Calculated properties

Calculations on the anti-phase boundary on the (110) plane in boron nitride (space group F-43m) (after in-plane rigid-body translation from the ideal structure, free electron concentration 2×10²⁰ cm⁻³) with DFT-r2SCAN (remark: not checked against measurements) yield a fault energy per unit area of 6164 mJ/m².